Calculated properties

According to r²SCAN, trigonal ordered Na0.5Li0.5BC in P-3m1, No. 164 (superlattice with 3/3 periodicity) has a hole mass (harmonic mean over directions) of 0.555 m_e.